First-principles data

Task: estimate the r²SCAN result for Ru2RhPt (space group P4mm).
Answer: Vzz(Pt) 4.71 ×10²¹ V/m² and (Vxx − Vyy)/Vzz at the Pt site 0.00

Task: estimate the r²SCAN result for SmPdHg (space group P-62m).
Answer: Vzz(Hg) 6.05 ×10²¹ V/m², (Vxx − Vyy)/Vzz at the Hg site 0.59, absolute value of eQV_zz/h at the mercury nucleus 56.6 MHz and highest nuclear quadrupole resonance frequency of mercury 29.9 MHz

Q: What does r²SCAN give for Ti2Ta2Pt (space group I4/mmm)?
A: The Vzz(Pt) is -31.0 ×10²¹ V/m² and the (Vxx − Vyy)/Vzz at the Pt site is 0.00.

Task: estimate the r2SCAN+rVV10 result for YAuGeTe3 (space group Cmcm).
Answer: Vzz(Au) -2.87 ×10²¹ V/m², (Vxx − Vyy)/Vzz at the Au site 0.63, absolute value of eQV_zz/h at the gold nucleus 38.0 MHz and highest nuclear quadrupole resonance frequency of gold 20.2 MHz

Q: What does r²SCAN give for Ba3HfIr2O9 (space group P63/mmc)?
A: The Vzz(Hf) is 4.02 ×10²¹ V/m², the absolute value of eQV_zz/h at the hafnium nucleus is 328 MHz, the highest nuclear quadrupole resonance frequency of hafnium is 70.3 MHz, the Vzz(Ir) is 42.2 ×10²¹ V/m² and the (Vxx − Vyy)/Vzz at the Ir site is 0.00.

Q: What does r2SCAN+rVV10 give for Pb3SnSe4 (space group P4/mmm)?
A: The Vzz(Sn) is -0.31 ×10²¹ V/m² and the (Vxx − Vyy)/Vzz at the Sn site is 0.00.

Task: estimate the r²SCAN result for LaYIr2B2N2 (space group P4mm).
Answer: Vzz(Ir) 49.5 ×10²¹ V/m², (Vxx − Vyy)/Vzz at the Ir site 0.08, absolute value of eQV_zz/h at the iridium nucleus 977 MHz and highest nuclear quadrupole resonance frequency of iridium 489 MHz

Task: estimate the r²SCAN result for Pd3AuSb (space group C2/c).
Answer: Vzz(Au) 4.37 ×10²¹ V/m², (Vxx − Vyy)/Vzz at the Au site 0.20, absolute value of eQV_zz/h at the gold nucleus 57.8 MHz and highest nuclear quadrupole resonance frequency of gold 29.1 MHz

Task: estimate the r²SCAN result for NiAuGe2 (space group P-3m1).
Answer: Vzz(Au) -24.8 ×10²¹ V/m² and (Vxx − Vyy)/Vzz at the Au site 0.00

Q: What does r²SCAN give for Ti3MoIr (space group Cmcm)?
A: The Vzz(Ir) is 2.71 ×10²¹ V/m² and the (Vxx − Vyy)/Vzz at the Ir site is 0.29.

Task: estimate the r²SCAN result for CsOsTaO6 (space group Imma).
Answer: Vzz(Os) -14.4 ×10²¹ V/m² and (Vxx − Vyy)/Vzz at the Os site 0.45

Task: estimate the r²SCAN result for ScMg2Pt (space group Cmcm).
Answer: Vzz(Pt) -6.71 ×10²¹ V/m² and (Vxx − Vyy)/Vzz at the Pt site 0.06